{"compound": "W3Ag", "space_group": "Immm", "method": "hybrid DFT (HSE06)", "calculated band gap [eV]": 0.0}
{"compound": "In1 La1 N3 Sc1", "space_group": "P2/m, #10", "method": "DFT (r2SCAN)", "mean electron effective mass [m_e]": 0.53}
{"compound": "As2 Cr1 Cu3", "space_group": "P-4m2, #115", "method": "hybrid DFT (HSE06)", "calculated band gap [eV]": 0.0}
{"compound": "H6 Ir1 Na1 Pb1", "space_group": "P3m1, #156", "method": "DFT (LDA)", "mean electron effective mass [m_e]": 0.65}